amorphous InGaZnO4 (cooled at 270 K/ps), Ga atom (bonded to 4 O; 3.58 Å from the defect) at an O vacancy (charge 0; the missing O was bonded to 1 In and 2 Zn; nearest metals Zn at 1.7 Å, Zn at 1.7 Å, In at 2.5 Å, Ga at 3.6 Å and Zn at 3.6 Å) by LAK on r2SCAN geometries (remark: such values missed their lab check; a learned potential made the glass) -> C_Q(⁷¹Ga) -9.3 MHz
amorphous Ga-Zn oxide (Ga:Zn = 1:1), Ga atom (bonded to 4 O at 1.81 to 1.88 Å), defect-free, quenched sample 2 by LAK on r2SCAN geometries (remark: such values missed their lab check; a learned potential made the glass) -> C_Q(⁷¹Ga) 14.7 MHz